crystal  space group  system  method  result  measured
Cu1 O10 P2 Ti2  P21/c, monoclinic  -  r²SCAN+U  E_form -2.62 eV atom⁻¹  -
In4 P4 S1 Zn1  R3m, rhombohedral  -  r²SCAN+rVV10  κL along a at 300 K (BTE, r2SCAN) 11.55 W m-1 K-1; lattice thermal conductivity along the b axis at 300 K (BTE, r2SCAN) 11.55 W m-1 K-1; c-axis lattice thermal conductivity at 300 K from the Boltzmann transport equation with r2SCAN 12.63 W m-1 K-1; Λ50 at 300 K (phonon BTE, r2SCAN) 170.4 nm; κL (avg., isotopically pure, 300 K, r2SCAN-BTE) 12.02 W m-1 K-1; relative weight of four-phonon processes in the scattering of heat-conducting phonons at 300 K (r2SCAN Boltzmann transport) 17.1 %  -
Al5 Ni2 Zr1  I4/mmm, tetragonal  (116) surface plane, treated as non-magnetic  r²SCAN+rVV10  γ_surf 2.04 J/m2  -
N1 Ta1 Ti1  P4/nmm, tetragonal  -  r2SCAN  bandwidth of hyperbolic dispersion 0.00 eV; chroma in the L*a*b* color space 14; CIE L* 80; a* value 4; color coordinate b* 13; smallest eigenvalue of the plasma frequency tensor 2.70 eV  -
Sn3 Te4 Tl1  Cmmm, orthorhombic  -  r²SCAN+rVV10  E_form -0.28 eV atom⁻¹  -
Sr2RhHfO6  C2/m  (31-1) surface  r2SCAN  γ_surf 1.42 J/m2  -
Ga4 Ge1 Te3  Pm-3m, cubic  -  r²SCAN+rVV10  V/N 23.4 Å3/atom  -
MnAl2O4 (manganese aluminate)  Imma, orthorhombic  -  r2SCAN  D_calc 4.18 g/cm³; energy above the convex hull of competing phases 124 meV per atom; E_coh per atom 5.92 eV atom⁻¹  MnAl2O4 (galaxite, Fd-3m): density = 4.04 g/cm³ (natural mineral)
Mg3ZnS4  P-43m  -  r2SCAN  κL along a at 300 K (BTE, r2SCAN) 17.72 W m-1 K-1; lattice thermal conductivity along the b axis at 300 K (BTE, r2SCAN) 17.72 W m-1 K-1; c-axis lattice thermal conductivity at 300 K from the Boltzmann transport equation with r2SCAN 17.72 W m-1 K-1; Λ50 at 300 K (phonon BTE, r2SCAN) 70.3 nm; κL (avg., isotopically pure, 300 K, r2SCAN-BTE) 18.65 W m-1 K-1; four-phonon contribution to the total scattering rate of heat-carrying phonons at 300 K (r2SCAN) 9 %  -
Ba6ThO8  Fm-3m  -  r2SCAN  lattice thermal conductivity along the most conductive direction at 300 K (BTE, r2SCAN) 1.61 W m-1 K-1  -
scheelite-type lithium gadolinium molybdate  I-4, tetragonal  -  r²SCAN+U, with HSE06's ε∞  wavenumber of the highest vibrational mode at the Brillouin zone center with TO–LO splitting 921 1/cm; greatest of the three principal refractive indices 1.98  -
cubic double perovskite Ba2GdRuO6  -  -  r2SCAN  D_calc 7.04 g/cm³; energy above the convex hull of competing phases -64 meV per atom; E_coh per atom 5.85 eV atom⁻¹  -
TiMoB2  Amm2  (113) surface  r2SCAN  γ_surf 3.53 J/m2  -
Al1 Ga1 I4  Pnna, orthorhombic  -  a calculation of effective masses (r²SCAN on HSE06's structure, without spin-orbit coupling)  electron density-of-states effective mass 1.08 m_e; valence-band DOS effective mass 5.93 m_e; mean hole effective mass mh* 5.65 m_e; minimum energy separation to the next conduction band for states near the CBM 0.00 eV; smallest principal value of the conduction-band effective mass tensor 0.57 m_e; electron effective mass in the heaviest direction 2.20 m_e  -
Cd1 Cu1 I1 Se1  Pna21, orthorhombic  -  r²SCAN+rVV10  calculated E_gap 0.71 eV  -
ZnAl10O16  R3m  -  r²SCAN0  calculated E_gap 7.89 eV  -
Cu4Al  P213  -  r2SCAN  magnetic moment per atom 0.00 Bohr magnetons per atom  -
Ca1 Pd6 Sb4  P-6m2, hexagonal  -  r2SCAN  E_form -0.57 eV atom⁻¹  -
Ca3 Hg1  Pnma, orthorhombic  -  r2SCAN  transport spin polarization (negative if minority spins dominate) 82 %; smallest principal value of the plasma frequency tensor 2.10 eV; free-carrier plasma frequency along the direction where it is highest 2.11 eV; ρ × λ 44.0 10⁻¹⁶ Ω m²; resistivity–mean free path product along the most favorable axis 40.9 10⁻¹⁶ Ω m²; resistivity–mean free path product along the least favorable axis 46.2 10⁻¹⁶ Ω m²  -
Co1 H1 Ni4  P2/m, monoclinic  -  r2SCAN  modulus of elasticity in shear 88 GPa; elastic modulus (E) 232 GPa  -
Ni6 V1 W1  Pmm2, orthorhombic  -  r2SCAN  D_calc 10.84 g/cm³; energy above the convex hull of competing phases 1 meV per atom; E_coh per atom 5.21 eV atom⁻¹; electronic DOS g(EF) 0.66 per eV per atom  -
Al2 C1 S1  I-42d, tetragonal  -  the Bethe-Salpeter equation for an X-ray absorption spectrum (on r²SCAN's bands)  C K-edge XANES first-peak cross section (BSE) 2.90 Mb  -
Mg1 Pd2 Si1  Fm-3m, cubic  -  r2SCAN  modulus of elasticity in shear 37 GPa; elastic modulus (E) 103 GPa  -
Hf4TaN4  I4/m  -  a learned potential, at 300 K with vibrations, on a structure that the potential relaxed and DFT didn't  vibrationally corrected equilibrium volume at 300 K (machine learning interatomic potential) 12.55 Å3/atom  -
Mn3Fe  P4/mmm  -  r²SCAN, with independent particles  optical constant k of the film at 365 nm 3.31; 365 nm refractive index (RI) of the film 2.47  -
Ba3In2P4  C2/c  -  r²SCAN+rVV10  κL along a at 300 K (BTE, r2SCAN) 1.69 W m-1 K-1; lattice thermal conductivity along the b axis at 300 K (BTE, r2SCAN) 1.61 W m-1 K-1; c-axis lattice thermal conductivity at 300 K from the Boltzmann transport equation with r2SCAN 1.42 W m-1 K-1; Λ50 at 300 K (phonon BTE, r2SCAN) 48.4 nm; κL (avg., isotopically pure, 300 K, r2SCAN-BTE) 1.58 W m-1 K-1; relative weight of four-phonon processes in the scattering of heat-conducting phonons at 300 K (r2SCAN Boltzmann transport) 11.9 %  -
Fe1 Ti4 Zn1  P4/mmm, tetragonal  -  r2SCAN  bulk modulus B0 138 GPa  -
Ca1 La1 Mn1 Nb1 O6  Pc, monoclinic  -  r2SCAN  magnetic moment per atom 0.00 Bohr magnetons per atom  -
Be1 Te4 Zn3  P-43m, cubic  -  HSE06  valence band complexity factor Nv*K* from HSE06 2.0; HSE06 hole effective mass along the lightest direction 0.48 m_e; HSE06-calculated hole mass mh along the highest-mass direction 0.48 m_e; smallest HSE06-calculated vertical energy distance from the hole band to the next band near the VB edge 0.00 eV; assured valence-band Fermi surface complexity factor Nv*K* from HSE06 2.0; assured valence-band density of states effective mass at the HSE06 level 0.77 m_e  -
As4 Ge2 Hg1 Zn1  I-4, tetragonal  element: Hg  r²SCAN+rVV10, harmonic  single-axis r.m.s. atomic displacement √⟨u²⟩ of Hg at T = 298 K (r2SCAN meta-GGA) 0.135 Å  -
Mg2Ge3O8  C2/m  -  r2SCAN  E_form -2.19 eV atom⁻¹  -
Ca1 O6 Pb1 Te1  P312, trigonal  -  r2SCAN  r2SCAN high-frequency relative permittivity 3.78  -